DD-r²SCANH with spin-orbit coupling predicts that Sr2ZrO4 (space group Pbca) has a calculated bandgap energy of 6.45 eV.
r2SCAN meta-GGA predicts that Ra3Ga3NbSi2O14 (space group P1, triclinic) has a total (electronic + ionic) dielectric constant of 11.7.
DD-r²SCANH with spin-orbit coupling gives Na5TaO5 (space group C2/c, monoclinic) a calculated bandgap energy of 6.02 eV.
r²SCAN, for the best-conducting or the mean polarisation gives HfCu4Be (space group R3m) a photon energy at which the interband ε2 reaches 1 for the best-conducting or the mean polarization of 0.49 eV and an energy of the lowest-lying plasmon mode for the most conducting or the mean polarization of 16.73 eV.
r²SCAN+rVV10 predicts that RbInBr2 (space group P4/mmm, tetragonal) has a mass per unit volume of 4.00 g/cm^3 and a cohesive energy per atom of 2.93 eV/atom.
r²SCAN+rVV10 with independent particles and HSE06's gap gives dicesium disulfide (space group Immm, orthorhombic) an independent-particle electronic dielectric constant of 3.23, a Vd of 18.0, a photovoltaic efficiency limit for an absorber thickness of 500 nm of 2.9 % and an absorption coefficient at 589 nm of 0.00 per μm.
r²SCAN+rVV10 predicts that Bi4Re2O13 (space group P1) has a formation energy per atom of -1.51 eV/atom.
r2SCAN meta-GGA predicts that Pt2TlSb (space group P-6m2, hexagonal) has a resistivity ρ at 300 K of 11.7 μΩ·cm.